DFT results

[SCAN] InAgMgSeS2 (Cm, monoclinic) (remark: doubtful: it includes the strain energy of another functional's geometry): formation energy referenced to the Cm phases of MgAgInSe3 and MgAgInS3 = 11.89 meV per atom
[GGA-PBEsol] Rh4WMg3 (I4/mmm, tetragonal), (100) surface, 8.7 Å thin film: electronic DOS in a window of about ±0.2 eV centered on the Fermi energy = 0.502 states/eV per atom
[GGA-PBEsol] Ba2GaBi5 (I4mm), Sb substituting for Bi (12-fold site), 1 in 20 (remark: doubtful): substitutional energy = -0.12 eV
[HSE] NiScC2 (P4/nmm, tetragonal), (100) surface, 6.7 Å thin film: electronic DOS in a window of about ±0.2 eV centered on the Fermi energy = 0.307 states/eV per atom
[HSE] SnSi6 (C2/m), neutral Si vacancy (site 2 of 6), 42-atom cell: calculated electronic gap between occupied and empty levels = 0.000 eV
[mBEEF] MgZrPd (P31m), neutral Pd vacancy (6-fold site), 27-atom cell, from the pure elements (remark: doubtful: it includes the strain energy of another functional's geometry): formation energy = 1.70 eV
[HSE] Mo3Zr2Si4 (P2_1/c, monoclinic), (010) surface, 13.4 Å thin film: electronic DOS in a window of about ±0.2 eV centered on the Fermi energy = 0.426 states/eV per atom
[r2SCAN+rVV10] YSiTe3 (P-31m, trigonal), 2D form, 1L nanosheet: reciprocal of the direction-averaged inverse hole effective mass = 0.258 m_0
[r²SCAN] ZnCu8Mg3 (Cm, monoclinic): cell parameter a = 8.463 Å, b-axis lattice constant = 4.871 Å, unit-cell parameter c = 8.442 Å
[HSE] Zn2MgS2Se (Imm2, orthorhombic): calculated direct gap Eg,dir = 3.174 eV, reciprocal of the direction-averaged inverse hole effective mass = 0.490 m_0
[vdW-DF2] Ni2HfSi2 (I4/mmm, tetragonal), Pb on the Hf site (Pb_Hf), site fraction 1/5: electronic DOS in a window of about ±0.4 eV centered on the Fermi energy = 0.551 states/eV per atom
[WC] wurtzite CdS (P63mc), Ti substituting for Cd, 5.56% Ti (remark: doubtful: the moment doesn't fit the electron count, so bands are partly filled on this k-mesh): calculated widest DOS gap near the Fermi level EF = 1.335 eV, calculated electronic gap between occupied and empty levels = 0.000 eV [observed: undoped CdS (P63mc): band gap = 2.4 eV (295 K)]
[GGA-PBEsol] IrCaO3 (Cmcm, orthorhombic): electronic DOS in a window of about ±0.4 eV centered on the Fermi energy = 0.520 states/eV per atom
[r²SCAN] YbZn11 (I41/amd), Au substituting for Zn (site 1 of 3), 1 in 22: cell parameter a = 10.50 Å, unit-cell parameter c = 6.692 Å, mean distance between the dopant and its 12 nearest neighbours = 2.819 Å, volume change per atom = 0.677 %
[SevenNet-l3i5 (machine-learned potential)] Nb2Ti3C2N3 (I4/mmm, tetragonal), O on the N site (O_N) (next to 2 Nb and 4 Ti), site fraction 1/15: substitutional energy = -1.26 eV
[HSE06+D3] In2SeS (P1, triclinic) (remark: doubtful: it relaxed to a cell whose proportions differ from the given one's by over 8%): formation energy referenced to the C2/m phases of InSe and InS = 4.579 meV per atom